Crystal; System; Method; Remark; Result
the reaction Rh(chd)* → Rh(cyclo[CH2CHCHCHCHCH])* + H* on Rh(100); chd: 1,3-cyclohexadiene; harmonic transition-state theory on optB88-vdW//rev-vdW-DF2; "the same calculation in rev-vdW-DF2 missed its lab check on barriers; a bond is so stretched that an adsorbate may be little more than its pieces"; log10 of the backward rate constant in s⁻¹ (300 °C, per site at unit coverages) 1.1
the reaction SiH2Cl2* → SiH2Cl* + Cl* on Si-terminated tetragonal WSi2(112) precovered with 6.4 Br per nm²; 1.24 nm² cell; harmonic transition-state theory on RPBE//rev-vdW-DF2; "the surface itself rearranges; the layer rearranges into a higher form than its reference, and a lower one may exist; the layer has a lower arrangement that the search missed"; log10 of the backward rate constant in s⁻¹ (300 °C, per site at unit coverages) -2.7
reaction TiCp2* → Ti(Cp)* + (Cp)* on Si-terminated C49-TiSi2(021) (axes a < c < b); -; harmonic transition-state theory on rev-vdW-DF2; this method missed its lab check on barriers; log10 of the backward rate constant in s⁻¹ (300 °C, per site at unit coverages) 0.6
H scission step BH2OC(CF3)(CHC(CF3)(O))* → BHOC(CF3)(CHC(CF3)(O))* + H* on the (100) facet of Ir; -; harmonic transition-state theory on RPBE//rev-vdW-DF2; -; "log10 of the backward rate constant in s⁻¹ (300 °C, per site at unit coverages) -0.5; log10 of the reaction probability per collision from the gas (300 °C) -9.0"
reaction ZrCp2Cl2* + AlCl2* → ZrCp2Cl* + AlCl3* on Al-terminated D023-ZrAl3(110); -; harmonic transition-state theory on RPBE//rev-vdW-DF2; -; log10 of the backward rate constant in s⁻¹ (300 °C, per site at unit coverages) 7.3
SiHI2(ads) → SiHI(ads) + I(ads) over Si-precovered (14.4 per nm²) Ru/Si-terminated RuSi(110) of the CsCl type; supercell area of 0.97 nm²; harmonic transition-state theory on r²SCAN+rVV10//rev-vdW-DF2; "the same calculation in rev-vdW-DF2 missed its lab check on clean surfaces' barriers; the surface itself rearranges"; log10 of the backward rate constant in s⁻¹ (300 °C, per site at unit coverages) 7.8
the reaction N2H4* + F* → NH2NH* + HF* on Ru(0001) precovered with 11.8 F per nm²; 1.02 nm² cell; harmonic transition-state theory on RPBE//rev-vdW-DF2; an adsorbed state may be short-lived; log10 of the backward rate constant in s⁻¹ (300 °C, per site at unit coverages) 3.1
SiHCl2–H bond-breaking step SiH2Cl2* → SiHCl2* + H* on Si-terminated CoSi2(111) with 0.7 iPr-dad nm⁻² preadsorbed; 1.49 nm² cell, iPr-dad: 1,4-diisopropyl-1,4-diazabutadiene; harmonic transition-state theory on RPBE//rev-vdW-DF2; the saddle is mainly another motion than the bond's breaking; "log10 of the backward rate constant in s⁻¹ (300 °C, per site at unit coverages) 1.3; log10 of the reaction probability per collision from the gas (300 °C, if the layer doesn't block it) -9.6"
reaction SiH3Cl* → SiH3* + Cl* on Si-terminated PtSi(011) (axes b < a < c) precovered with 6.3 Cl per nm²; supercell area of 1.58 nm²; harmonic transition-state theory on optB88-vdW//rev-vdW-DF2; "the same calculation in rev-vdW-DF2 missed its lab check on clean surfaces' barriers; the layer rearranges into a higher form than its reference, and a lower one may exist; the surface itself rearranges"; log10 of the backward rate constant in s⁻¹ (300 °C, per site at unit coverages) 0.5
the reaction Al(Me-amd)Cl* → AlCl* + Me-amd* on Al-terminated NiAl(100); Me-amd: N,N'-dimethylacetamidinate; harmonic transition-state theory on RPBE//rev-vdW-DF2; a lower minimum than the products' lies just after the saddle; log10 of the backward rate constant in s⁻¹ (300 °C, per site at unit coverages) 5.8
the reaction SiH2I2* → SiHI2* + H* on Si-terminated IrSi(011) (axes b < a < c) precovered with 8.9 Cl per nm²; 1.57 nm² cell; harmonic transition-state theory on rev-vdW-DF2; "this method missed its lab check on clean surfaces' barriers; only an estimate, as no saddle converged"; "log10 of the backward rate constant in s⁻¹ (300 °C, per site at unit coverages) -5.2; log10 of the reaction probability per collision from the gas (300 °C, if the layer doesn't block it) -9.3"
elementary step SiHCl3* → SiHCl2* + Cl* on the Si termination of Mo3Si(110) at 7.4 nm⁻² Br precoverage; supercell area of 1.35 nm²; harmonic transition-state theory on optB88-vdW//rev-vdW-DF2; "the same calculation in rev-vdW-DF2 missed its lab check on clean surfaces' barriers; an adsorbed state may be short-lived; the barrier may be too high, as the path starts above the reactants' lowest state; the layer rearranges into a higher form than its reference, and a lower one may exist; a lower path may have been missed"; log10 of the backward rate constant in s⁻¹ (300 °C, per site at unit coverages) 9.1
reaction SiH2I2* → SiHI2* + H* on Si-terminated TaSi2(10-12) precovered with 3.9 N(CH3)2 per nm²; supercell area of 1.53 nm²; harmonic transition-state theory on optB88-vdW//rev-vdW-DF2; "the same calculation in rev-vdW-DF2 missed its lab check on clean surfaces' barriers; the surface itself rearranges; the layer rearranges into a higher form than its reference, and a lower one may exist; the barrier may be far too high, as the top wasn't joined to the reactant; no saddle, as the path falls straight to the products"; log10 of the backward rate constant in s⁻¹ (300 °C, per site at unit coverages) 5.9
Si2H6* dissociation to 2 SiH3* on the Si-terminated (112) surface of tetragonal MoSi2 with 6.5 Br adatoms per nm²; supercell area of 1.24 nm²; harmonic transition-state theory on RPBE//rev-vdW-DF2; "the surface itself rearranges; the layer rearranges into a higher form than its reference, and a lower one may exist; the layer has a lower arrangement that the search missed; DFT didn't follow the whole path"; log10 of the backward rate constant in s⁻¹ (300 °C, per site at unit coverages) -2.2
MoOCl4* dissociation to MoCl4* + O* on Cl/Mo(321) with 7.2 Cl atoms/nm²; supercell area of 1.11 nm²; harmonic transition-state theory on r²SCAN+rVV10//rev-vdW-DF2; "the same calculation in rev-vdW-DF2 missed its lab check on clean surfaces' barriers; the layer rearranges into a higher form than its reference, and a lower one may exist; an adsorbed state may be short-lived; it may split as it lands; further bonds break past the saddle"; log10 of the backward rate constant in s⁻¹ (300 °C, per site at unit coverages) -2.2
the reaction AlH(acac)* → AlH* + acac* on Pt(111); acac: acetylacetonate; harmonic transition-state theory on r²SCAN+rVV10//rev-vdW-DF2; "the same calculation in rev-vdW-DF2 missed its lab check on barriers; DFT didn't follow the whole path"; log10 of the backward rate constant in s⁻¹ (300 °C, per site at unit coverages) 11.5